HSE06 run on aluminum nitride (AlN), B–Y defect pair (B_Al–Y_Al), charge -1, spin 1/2, about Cs symmetry, nucleus: N with 1 B at 1.59 Å and 3 Al at 1.91 to 1.92 Å, 1.59 Å from the atom with the most spin, mean of 2 alike finished: principal ¹⁴N hyperfine value (smallest in size) = 12.0 MHz, principal ¹⁴N hyperfine value (middle in size) = 12.2 MHz, principal ¹⁴N hyperfine value (largest in size) = 17.8 MHz, core-polarization part of the isotropic ¹⁴N hyperfine coupling = -0.86 MHz